AlHf4C2 (space group #63) by DFT (r2SCAN) => interband contribution to ε2 at 0.5 eV 25, interband contribution to ε2 at 0.75 eV 27, interband contribution to ε2 at 1 eV 23, interband contribution to ε2 at 1.25 eV 17, interband contribution to ε2 at 1.5 eV 18, interband contribution to ε2 at 2 eV 14